β-Ga2O3 (C2/m) containing Sn_Ga defects at 9.5×10²⁰ cm⁻³ (2.5% of all Ga sites), periodic neutral impurity centers, 6 O in the first coordination shell, pristine r2SCAN lattice vectors, non-SOC calculation by DFT (r2SCAN) (remark: not checked against measurements) -> EF relative to the CB edge 1.034 eV
crystalline InGaZnO4 (R3m) at a substitutional Si doping level of 3.1×10²¹/cm³ (Zn-site fraction 25%), Ga/Zn layer-ordered crystal, periodic neutral dopants, pristine r2SCAN cell, no SOC by TASK on r2SCAN geometries (remark: not checked against measurements) -> Fermi energy measured from the bottom of the conduction band in the dopant-free host with as many added electrons and a uniform neutralizing background 2.687 eV
hexagonal ZnO (P63mc) with B substituting for 2.78% of the Zn atoms (1.2×10²¹ cm⁻³), periodic neutral impurities, r2SCAN lattice of the undoped host, spin-orbit coupling neglected by TASK on r2SCAN geometries (remark: not checked against measurements) -> rigid-band EF − E_CBM of the pure host at equal electron concentration 1.139 eV, N(EF) of the undoped host with rigid bands filled to the same electron concentration 2e+21 per eV per cm³
hexagonal ZnO (P63mc) with Si substituting for 2.78% of the Zn atoms (1.2×10²¹ cm⁻³), periodic neutral impurities, r2SCAN lattice of the undoped host, spin-orbit coupling neglected by HSE06 on r2SCAN geometries (remark: not checked against measurements) -> Fermi energy measured from the bottom of the conduction band in the dopant-free host with as many added electrons and a uniform neutralizing background 1.751 eV
P6_3mc ZnO with a substitutional Al_Zn concentration of 8.8×10²⁰ cm⁻³ (2.08% of Zn sites), periodic neutral impurities, r2SCAN lattice of the undoped host, spin-orbit coupling neglected by HSE06 on r2SCAN geometries (remark: not checked against measurements) -> EF relative to the CB edge 1.030 eV
P-4m2 phase of Si3Ge with arsenic substituted for 2.08% of its silicon atoms (7.5×10²⁰ dopants per cm³), ordered alloy, periodic array of neutral dopants, site beside 2 Si and 2 Ge, at the undoped r2SCAN lattice, site symmetry mm2, no spin-orbit coupling by TASK on r2SCAN geometries (remark: not checked against measurements; another form is close in energy, and other methods may prefer it) -> rigid-band EF − E_CBM of the pure host at equal electron concentration 0.456 eV, N(EF) of the undoped host with rigid bands filled to the same electron concentration 4e+21 per eV per cm³
In2O3 (Ia-3) with Sn on 6.25% of the In sites (1.9×10²¹ cm⁻³), periodic array of neutral dopants, site beside 6 O, at the undoped r2SCAN lattice, site symmetry -3, no spin-orbit coupling by TASK on r2SCAN geometries (remark: not checked against measurements; another form is close in energy, and other methods may prefer it) -> rigid-band EF − E_CBM of the pure host at equal electron concentration 1.593 eV, N(EF) of the undoped host with rigid bands filled to the same electron concentration 2.4e+21 per eV per cm³
In2O3:Nb (Ia-3, [Nb] = 9.5×10²⁰ cm⁻³, 3.12% of In sites), charge-neutral periodic doping, site bonded to 6 oxygen atoms, cell fixed to the undoped r2SCAN lattice, dopant site symmetry 2, no spin-orbit interaction by DFT (r2SCAN) (remark: not checked against measurements; another form is close in energy, and other methods may prefer it) -> EF relative to the CB edge 1.543 eV
SiGe:Bi (F-43m, N_Bi = 7.3×10²⁰ cm⁻³, 3.12% of Ge sites), ordered alloy, neutral dopants in a periodic supercell, undoped r2SCAN lattice parameters, without SOC by TASK on r2SCAN geometries (remark: not checked against measurements) -> Fermi energy measured from the bottom of the conduction band in the dopant-free host with as many added electrons and a uniform neutralizing background 0.239 eV
crystalline InGaZnO4 (R3m) at a substitutional Hf doping level of 1.4×10²¹/cm³ (In-site fraction 11.1%), Ga and Zn ordered into separate layers, periodic C1h impurity centers in the neutral charge state, lattice vectors from r2SCAN before doping, SOC off by TASK on r2SCAN geometries (remark: not checked against measurements; another form is close in energy, and other methods may prefer it) -> rigid-band EF − E_CBM of the pure host at equal electron concentration 1.249 eV, N(EF) of the undoped host with rigid bands filled to the same electron concentration 2.1e+21 per eV per cm³
1.0×10²¹ cm⁻³ N-doped SiC (polytype 4H, P63mc, C-site dopant fraction 2.08%), r2SCAN cell dimensions of the dopant-free crystal, periodic neutral dopants, k site 4-fold coordinated by Si, local point group 3m, spin-orbit effects excluded by TASK on r2SCAN geometries (remark: not checked against measurements; another form is close in energy, and other methods may prefer it) -> Fermi energy measured from the bottom of the conduction band in the dopant-free host with as many added electrons and a uniform neutralizing background 0.382 eV
P-4m2 phase of Si3Ge with antimony substituted for 2.08% of its germanium atoms (2.5×10²⁰ dopants per cm³), ordered alloy, neutral dopants in a periodic supercell, undoped r2SCAN lattice parameters, without SOC by LAK on r2SCAN geometries (remark: not checked against measurements) -> rigid-band EF − E_CBM of the pure host at equal electron concentration 0.226 eV, N(EF) of the undoped host with rigid bands filled to the same electron concentration 2.7e+21 per eV per cm³
C2/m β-Ga2O3 with 2.78% H-for-O substitution (1.6×10²¹ dopants per cm³), dopants: neutral and periodic, site neighbors: 3 Ga (1 tetrahedral), lattice: undoped r2SCAN, site symmetry: m, SOC: off by LAK on r2SCAN geometries (remark: not checked against measurements; another form is close in energy, and other methods may prefer it) -> Fermi energy measured from the bottom of the conduction band in the dopant-free host with as many added electrons and a uniform neutralizing background 1.343 eV
In2O3:Sn (Ia-3, [Sn] = 9.5×10²⁰ cm⁻³, 3.12% of In sites), charge-neutral periodic doping, site bonded to 6 oxygen atoms, cell fixed to the undoped r2SCAN lattice, dopant site symmetry -3, no spin-orbit interaction by HSE06 on r2SCAN geometries (remark: not checked against measurements; another form is close in energy, and other methods may prefer it) -> rigid-band EF − E_CBM of the pure host at equal electron concentration 1.201 eV, N(EF) of the undoped host with rigid bands filled to the same electron concentration 1.5e+21 per eV per cm³
InGaZnO4 (R3m) with Nb on 25% of the Zn sites (3.1×10²¹ cm⁻³), crystal with Ga and Zn in separate layers, periodic array of neutral dopants, at the undoped r2SCAN lattice, no spin-orbit coupling by TASK on r2SCAN geometries (remark: not checked against measurements) -> Fermi energy measured from the bottom of the conduction band in the dopant-free host with as many added electrons and a uniform neutralizing background 1.933 eV
SnO2 (P42/mnm) with Br on 2.08% of the O sites (1.1×10²¹ cm⁻³), periodic array of neutral dopants, at the undoped r2SCAN lattice, site symmetry m, no spin-orbit coupling by TASK on r2SCAN geometries (remark: not checked against measurements; another form is close in energy, and other methods may prefer it) -> Fermi energy measured from the bottom of the conduction band in the dopant-free host with as many added electrons and a uniform neutralizing background 1.215 eV